{"compound": "amorphous gallium-zinc oxide (1:2 Ga:Zn)", "system": "O atom (bonded to 1 Ga and 3 Zn at 1.86 to 1.99 Å), quenched structure 1, no defects", "method": "r2SCAN with semicore states", "remark": "such values missed their lab check; a learned potential made the glass; the sign means little, as η is near 1", "C_Q (e²qQ/h) of ¹⁷O [MHz]": -2.40}
{"compound": "bare Cu(111)", "system": "reaction HfCp(NMe2)3 → Hf(C5H5)(NMe2)2* + NMe2* (HfCp(NMe2)3 = (cyclopentadienyl)tris(dimethylamido)hafnium) at a full inhibitor layer of 2,2,6,6-tetramethyl-3,5-heptanedione (enol) (bound by Hthd → C11H19O2* + ½ H2; 1.3 per nm²), 1.48 nm² cell", "method": "r2SCAN+rVV10", "remark": "an unconfirmed saddle; the inhibitors move aside, over an unknown barrier", "q_Bader of the reacting Hf atom at the transition state [e]": 2.23, "q_Bader of the reacting N atom at the transition state [e]": -1.17}
{"compound": "the gas-phase ion-pair formation e⁻ + WCl4 → WCl3⁺ + Cl⁻ + e⁻", "method": "CCSD(T)//ωB97X-D3(BJ)", "remark": "not checked against measurements; a ground state's spin is unsure", "0 K thermochemical threshold energy [eV]": 8.47}
{"compound": "cubic aluminum arsenide", "system": "complex of the hydrogen interstitial and an arsenic vacancy, lowest-energy structure taken separately for each charge", "method": "DD-r2SCAN", "remark": "not checked against measurements", "relaxation volume of the defect with charge -1, electron chemical potential at the VBM [Å^3]": -17.3, "trace of the relaxation volume tensor for q = -1, EF at the CBM [Å^3]": -14.3, "lowest (most negative or least positive) strain derivative of the formation energy among defect orientations, (001) biaxial tension, charge state -1, Fermi level at the valence band maximum [meV/%]": 88, "maximum dE_f/dε over defect orientations for biaxial tensile strain in the (001) plane, q = -1, EF at the VBM [meV/%]": 90, "rate of change of the formation energy with uniaxial-stress tensile strain along [110], q = -1, Fermi energy at the valence band edge, lowest value over orientations [meV/%]": -31, "formation energy change per unit tensile strain under [110] uniaxial stress, highest value over orientations, q = -1, EF at the valence band maximum [meV/%]": 117}